1. BiAs₂S₄ in P1: r2SCAN+rVV10 and r2SCAN (remark: signs depend on the cell's orientation) piezoelectric constant e21 -0.09 C m⁻², piezoelectric constant e22 -0.58 C m⁻², piezoelectric constant e23 0.15 C m⁻², piezoelectric constant e24 -0.37 C m⁻², piezoelectric constant e25 0.04 C m⁻², piezoelectric constant e26 0.07 C m⁻²
2. Ti₄CN₃ in Pm3̄m, temperature: 600 K: r2SCAN 3rd-order/2nd-order force ratio in percent for thermal displacements with classical statistics 15, percent of heat-carrying phonon scattering due to four-phonon processes 9, percent of lattice heat conduction due to interband phonon tunneling 3
3. LuY₁₅O₂₄ in C2: r2SCAN square root of the per-axis mean-square displacement (MSD) of Lu at 298 K 0.061 Å, square root of the per-axis mean-square displacement (MSD) of Y at 298 K 0.063 Å, square root of the per-axis mean-square displacement (MSD) of O at 298 K 0.075 Å
4. Pt₅HgP in P4/mmm: PBEsol with spin–orbit coupling EPC constant λ 0.28, percentage of the electron-phonon coupling constant λ from the three lowest branches 30 %, superconducting T_c 0.00 K, superconducting critical temperature T_c (anisotropic calculation) 0.00 K, γ (with electron-phonon mass enhancement) 9.6 mJ/(K² mol of formula units), electronic density of states N(E_F) for both spin directions 0.46 per eV per atom